With rev-vdW-DF2//r2SCAN+rVV10, we obtain for the etch step (*O)2Si(OH)2 + H2O(g) + H2O(g) → (*O)Si(OH)3 + *OH + H2O(g) (H2O breaking the Si-O back bond, with a second H2O as the proton's relay; once the site has reacted with 1 H2O) on amorphous SiO2 with 4.1 OH per nm² (at the Si that starts bonded to O at 1.62, O at 1.63, O at 1.63 and O at 1.64 Å, whose 1.63 Å bond breaks, 1.45 nm² cell) (remark: not checked against measurements; one patch of a glass that a learned potential made; one site of one small amorphous model; the surface is metastable, as it has a lower form) a coadsorption energy E$_{coads}$ of both reactant molecules (negative = bound) of -1.34 eV, a ΔE$_{rxn}$ with reactants and products at infinite separation of -0.39 eV, an E(separated products) − E(separated reactants) at the best site found of -0.55 eV, a reaction energy before product desorption (relative to isolated reactants) of -0.93 eV and an E$_{des}$ of the gaseous product of 0.54 eV.